gas-phase reaction Ti(CH3)2Cp2 → Ti(CH2)Cp2 + CH4 / ωB97M(2)//PBE0-D3(BJ) (remark: the same calculation in ωB97M-V missed its lab check on main-group barriers) / activation enthalpy at 298 K (one step): 114.3 kJ/mol
tungsten disilicide (I4/mmm), unsupported (110) film with a thickness of 1.14 nm, made, 5-layer slab at 300 K, current in the [1-10] direction / r2SCAN meta-GGA (remark: not checked against measurements) / width-normalised Sharvin conductance G<sub>Sh</sub>/W: 6.15 G₀/nm / area-specific ballistic conductance G<sub>bal</sub>/A: 0.419 ×10¹⁵ S/m² / ratio of ballistic conductance per cross-sectional area to that of the bulk: 3.20 / electrical conductivity normalized to the bulk value for the same constant relaxation time: 1.75